Task: estimate the HSE12 result for AgCuZnSiSe4 in I-4 (-1% biaxial strain parallel to (100)).
Answer: volume per atom 23 Å³ per atom

Q: What does PBEsol+D3 give for Rb2SCl4IBr in I4mm?
A: The volume per atom is 28 Å³ per atom.